| Formula | Symmetry | Case | Functional | Remark | Energy of formation [eV] |
|---|---|---|---|---|---|
| NaLuSSe | I4$_1$md | neutral point defect Na$_\text{Lu}$, 32-atom cell, μ$_i$ = μ$_i$(pure element) | PBE+rVV10L | doubtful: it includes the strain energy of another functional's geometry | 4.94 |
| m-HfO$_2$ | - | neutral point defect v$_\text{O}$ (4-fold site), Hf-rich limit, 24-atom supercell | PET-OMAD-S (machine-learned potential) | - | 1.55 |